Within r2SCAN meta-GGA, FePtPdNi (space group P2/m) is found to have a density of electronic states g(E) within roughly 0.2 eV on either side of the Fermi level of 0.701 states/eV per atom, a Fermi velocity averaged over the Fermi surface of 4.036 10⁵ m/s, a spin polarization around the Fermi energy of -58.39 % and a largest atomic spin magnetic moment of 3.297 μ_B.
YbGa2P2 (space group P-3m1) was studied in r2SCAN meta-GGA, where its density of electronic states g(E) within roughly 0.2 eV on either side of the Fermi level equals 0.329 states/eV per atom.